First-principles data

formula  space group  theory  remark  mixing enthalpy with respect to C2/m Mg2C3 and C2/m Mg2B3 [meV atom⁻¹]
Mg2B2C  C2/m, monoclinic  HSE  doubtful: the cell and its end members may not have kept one structure  -110.2
Mg2BC2  I4/mmm, tetragonal  HSE  doubtful: the cell and its end members may not have kept one structure  -132.5